TiNiSi4 [No. 22], at 10 GPa by DFT-PBEsol → first-shell Si bond distance (max.) 2.619 Å, volume strain ε_V -5.844 %
SnSiGe8C2 [No. 8], -1.6% equibiaxial strain in (010) by DFT-PBEsol → first-shell Si bond distance (max.) 1.877 Å, lattice strain Δd/d_0 of the (010) planes 0.968 %
ordered Ge0.25Si0.75O2 [No. 65], -2.25% uniaxial strain parallel to [010] by DFT-PBE → first-shell Si bond distance (max.) 1.820 Å, mean transverse normal strain 0.211 %
MgSnSiO5 [No. 38], +0.8% uniaxial strain parallel to [001] by DFT (r2SCAN) → first-shell Si bond distance (max.) 1.917 Å, mean transverse normal strain -0.293 %